Computed values

trigonal CrHg3O6 (P3121) / HSE06 / theoretical minimum direct band gap 2.32 eV / theoretical energy gap including spin-orbit interaction 2.25 eV
rhombohedral Co2Ge3Te3 (R-3) / HSE06 / theoretical minimum direct band gap 0.85 eV
Na3V5O14 (P-1) / HSE06 / theoretical minimum direct band gap 3.70 eV
BaTcO3 (Pm-3m) / HSE06 / theoretical minimum direct band gap 2.79 eV / theoretical energy gap including spin-orbit interaction 2.74 eV / density 7.25 g/cc / decomposition energy ΔEd (compound minus competing phases) -60 meV atom⁻¹
O'3-sodium nickel oxide (C2/m) / r2SCAN+U / theoretical minimum direct band gap 1.03 eV
CsGa6Sb7 (P21) / HSE06 / theoretical minimum direct band gap 1.14 eV
tetragonal KIn4P4F24I (I4) / HSE06 / theoretical minimum direct band gap 4.76 eV
rhombohedral ZrMgN2 (R-3m) / HSE06 / theoretical minimum direct band gap 3.21 eV / density 5.24 g/cc / decomposition energy ΔEd (compound minus competing phases) 10 meV atom⁻¹